Computed values

[DFT (r2SCAN)] Al6Cr4Fe (Immm) (remark: not the ground state; doubtful: it includes the strain energy of another functional's geometry): E_mix (ref. Fe5Al6 and Cr5Al6, both Immm) = -5.467 meV/atom